DFT results

formula & space group & system & functional & remark & result \\
\hline
triclinic C6H4AgN5 & P-1, no. 2 & negative charge carriers (e⁻) & r2SCAN + SOC & The electrons are so heavy that they may hop rather than move in bands, which the calculation assumes & S (300 K, doping 1e+18 cm⁻³) -706 uV/K; S (300 K, doping 1e+19 cm⁻³) -508 uV/K; S (300 K, doping 1e+20 cm⁻³) -310 uV/K; S (300 K, doping 1e+21 cm⁻³) -113 uV/K \\
rhombohedral AuScS2 & R3m, no. 160 & - & r²SCAN & has imaginary modes; without LO-TO splitting & highest-frequency Γ mode without LO–TO splitting 394 cm⁻¹ \\
monoclinic BaAu2(SO4)4 & C2/m, no. 12 & - & r²SCAN & - & energy above the ground-state hull 0.0 meV/atom; atomization energy per atom 4.25 eV per atom; theoretical density 4.01 g/cm3; formation energy per atom including spin-orbit coupling -1.376 eV per atom \\
monoclinic AgCuPO4 & P21/c, no. 14 & - & r²SCAN & - & vib. free energy (50 K) 75 meV/atom; vib. free energy (100 K) 73 meV/atom; vib. free energy (200 K) 60 meV/atom; vib. free energy (298 K) 41 meV/atom; vib. free energy (600 K) -53 meV/atom; vib. free energy (1000 K) -231 meV/atom \\